Computed values

Q: What does HSE06 hybrid DFT give for the barium titanium tungsten nitride BaTiWN4 [I-4]?
A: The computed min. direct gap is 3.18 eV, the mass per unit volume is 5.31 g/cc and the decomposition energy (negative if stable) is -29 meV atom⁻¹.

Task: estimate the HSE06 hybrid DFT result for the rubidium magnesium fluoride RbMgF3 [P6_3/mmc].
Answer: computed min. direct gap 9.07 eV